[DFT (r2SCAN)] InGaZnO4 in the amorphous state, In atom (bonded to 7 O; 3.76 Å from the defect) at an O vacancy (charge 0; the missing O was bonded to 1 In, 1 Ga and 2 Zn; nearest metals Ga at 1.5 Å, Zn at 1.7 Å, In at 2.3 Å, Zn at 2.6 Å and Zn at 3.3 Å) (remark: such values missed their lab check, which had only other elements; a learned potential made the glass): ¹¹⁵In nuclear quadrupole coupling constant (C_Q) = 263 MHz, quadrupolar asymmetry parameter ηQ = 0.51